| crystal | case | theory | remark | result |
|---|---|---|---|---|
| N_O defect in a-In-Ga-O (In/Ga = 1/5) | O site originally coordinated by two Ga at 1.85 and 1.86 Å and one In at 2.18 Å | r2SCAN | a learned potential made the glass; not checked against measurements, and a related check on crystals missed; a single hole may be bound too weakly; one site in one model | transition level below conduction band (+1/0) 0.54 eV; transition level below conduction band (0/-1) 0.32 eV; transition level above valence band (+1/0) 1.14 eV; transition level above valence band (0/-1) 1.36 eV |
| V_O defect in amorphous In-Zn oxide, In/Zn = 1/5 | realization no. 4 of the 150-atom cell | HSE06 (relaxed in HSE06) | a learned potential made the glass; not checked against measurements; the RPA puts such levels lower in energy; corrected for the glass's own relaxation | transition level below conduction band (+2/0, between each charge's most stable site) -0.49 eV |
| nitrogen incorporated in place of oxygen in an amorphous InGaZnO<sub>4</sub> network quenched at 3 kelvin per picosecond | In–O bond distances of 2.06, 2.09 and 2.10 Å at this oxygen site before the defect is introduced | HSE06 (relaxed in HSE06) | a learned potential made the glass; not checked against measurements, and a related check on crystals missed; the RPA puts such levels lower in energy; one site in one model | transition level below conduction band (+1/-1) 0.84 eV |
| H interstitial in amorphous In-Ga-Zn-O (In:Ga:Zn = 4:1:1) | site-averaged | r2SCAN | a learned potential made the glass; not checked against measurements; the RPA puts such levels lower in energy; some of its traps are shallow in r2SCAN, and may ionise in a larger cell | transition level below conduction band (+1/-1) -1.05 eV; transition level below conduction band (+1/-1, after any downhill hop at each charge) -1.06 eV |